We ran GGA-PBE on β-carborundum and found that its density is 3.174 g/cc, its mean distance to the closest neighbouring atom is 1.896 angstrom, its mean interatomic distance between silicon and its 4 nearest neighbouring atoms is 1.896 angstrom and its mean interatomic distance between carbon and its 4 nearest neighbouring atoms is 1.896 angstrom. Measurements on it find a density of 3.22 g/cm³ (β, face-centered cubic, X-ray density).
We ran AM05 on P(Te) (3-fold site) in a sheet of antimony tritelluride (Sb2Te3) (dopant: P, 8.33%) (remark: doubtful) and found that its work function Φ is 5.0 eV.
We ran SevenNet-0 (machine-learned potential) on neutral Li(i) in CuAu-ordered AlAs2In (32-atom simulation cell, with respect to the elemental phases) and found that its ΔEf is -0.5 eV.
We ran LDA on the (100) surface of β-elemental tin (film 5.9 angstroms in thickness) (remark: doubtful: it includes the strain energy of another functional's geometry) and found that its surface formation energy is 0.5 J/m². As measured, Sn (I41/amd) has a mean surface energy of 0.68 J/m² (polycrystal).
We ran optB88-vdW on the (11-20) surface of wurtzite cadmium(II) telluride (space group P63mc, no. 186) (film 13.8 angstroms in thickness) and found that its valence band maximum below the vacuum level is 5.5 eV. In experiments on CdTe (F-43m), the ionisation energy is 5.78 eV.
We ran LDA on Sb(Mo) (next to 6 S) in MoSSe (space group P-6m2, no. 187) (sublattice concentration 1/8) (remark: doubtful: it includes the strain energy of another functional's geometry) and found that its substitutional energy is 5.1 eV.
We ran GGA-PBEsol on the (100) surface of scandium orthoaluminate (ScAlO3) (space group C2/m, no. 12) (film 18.5 angstroms in thickness) and found that its mean distance to the closest neighbouring atom is 1.829 angstrom, its height difference between the highest and lowest nuclei in the film is 16.36 angstrom and its minimum distance between any two atoms is 1.755 angstrom.
When neutral Se(Sb) (next to 3 S and 3 Se) in a sheet of SSb2SeTe (35-atom simulation cell, with respect to the elemental phases) is calculated with GGA-PBEsol, the ΔEf is 1.4 eV.